| crystal | space group | system | functional | remark | surface formation energy [J/m2] |
|---|---|---|---|---|---|
| SnGeO4 | C2/m | (001) surface, 22.3 Å film | HSE12 | doubtful: it includes the strain energy of another functional's geometry | 0.58 |
| PdAsS | P213 | (001) surface, 8.9 Å film | r2SCAN meta-GGA | - | 0.52 |
| trigonal TiMo2(10-10) surface | P-3m1 | 7.6 Å thick film | DFT-LDA | doubtful: it includes the strain energy of another functional's geometry | 3.21 |
| hexagonal Zr3FeAl3Si2(10-10) surface | P-62m | 17.1 Å thick film | r2SCAN+rVV10 | - | 1.79 |
| InGaSb2 | Pmc21 | (110) surface, 15.4 Å film | GGA-PBEsol | - | 0.44 |
| monoclinic CaZnP(100) surface | C2/m | 9.6 Å thick film | HSEsol | doubtful: it includes the strain energy of another functional's geometry | 1.14 |
| tetragonal Hf2MoPd(110) surface | P4/mmm | 4.7 Å thick film | MS1 | doubtful: it includes the strain energy of another functional's geometry | 2.06 |
| Sn5SSe4 | I4/mmm | (100) surface, 6.3 Å film | r2SCAN meta-GGA | - | 0.45 |
| tetragonal MgTaPt2(110) surface | P4/mmm | 8.1 Å thick film | MACE-MPA-0 (machine-learned potential) | - | 1.69 |
| tetragonal NiAu3(110) surface | P4/mmm | 10.2 Å thick film | vdW-DF3-opt1 | doubtful: it includes the strain energy of another functional's geometry | 1.48 |
| monoclinic Ga3NPSb(010) surface | Cm | 5.6 Å thick film | r2SCAN meta-GGA | - | 0.63 |
| monoclinic Fe6Ga2Al(100) surface | C2/m | 3.9 Å thick film | r2SCAN+rVV10 | doubtful: it includes the strain energy of another functional's geometry | 2.17 |